Formula	Symmetry	Theory	Theoretical Eg [eV]	experimental value
zirconium diselenide	R3m	DFT (LDA)	0.00	ZrSe2 (P-3m1): optical gap = 1.2 eV (nominal composition, actually Se-deficient, optical measurements)